Simulation summary

Calculations on RuNi4Ag3 [P1] with r²SCAN (remark: doubtful) yield an atomic volume of 14 Å³ per atom. Calculations on La2Pt3MnSi4 [P-4m2] with GGA-PBEsol yield an atomic volume of 18 Å³ per atom.